{"formula": "Cl-passivated 2×1 Ge(100) surface with each dimer atom capped by a single Cl", "case": "recoil ejection of GeCl from the surface, 0 K, 1.28 nm² cell, one trajectory: GeCl kicked as a whole with 10.4 eV, 50° from the outward normal at random open azimuth, Ge 2.03 Å below the topmost atom, 3 Ge-Ge bonds to the surface", "xc": "r²SCAN molecular dynamics", "maximum atomic displacement in the slab as the GeCl clears the surface [Å]": 0.82}
{"formula": "initially adsorbate-free Al(100) slab with Cl added at an areal density of 3.1 nm⁻²", "case": "recoil ejection of AlCl from the surface, kick along the outward normal to the group fragment of 1 Al and 1 Cl as a whole with ligands that it shared with its neighbours, which has 6 Al-Al and 1 Cl-Al bonds to the surface and whose Al lies 3.98 Å below the highest atom, 1.27 nm² cell at 0 K, one trajectory after a recoil of 4.351 eV", "xc": "r²SCAN molecular dynamics", "largest displacement in the slab (as the fragment of 1 Al and 1 Cl comes clear) [Å]": 2.24}